{"compound": "amorphous multicomponent oxide with In, Ga and Zn cations in a mole ratio of 3:2:1", "system": "non-defective cell, melt-quench realization 6", "method": "r²SCAN ΔSCF", "remark": "such values missed their lab check; a learned potential made the glass", "change in the mean O 1s − In 3d binding energy difference relative to crystalline In2O3 [eV]": 0.08, "shift of the average ΔBE (O 1s − Ga 2p) from its value in crystalline β-Ga2O3 [eV]": -0.41, "change in the mean O 1s − Zn 2p binding energy difference relative to crystalline ZnO [eV]": -0.42}